Simulation summary

HgSnSeTe [Pmm2] by r2SCAN => average volume per atom 29.1 Å3/atom
Sb2Ba2CuO6 [I4/mmm] by vdW-DF-C09 => formation energy per atom -1.79 eV per atom